Cu-Cu contact between fcc (111) faces with interfacial S at 7.5 at/nm², listed from the bottom up, close-packed rows parallel, the two leads twinned
functional: r2SCAN
remark: this method missed its lab check; an idealized interface; the parted faces rebuild; a lower structure may exist
minimum work of separation: 1.08 J/m^2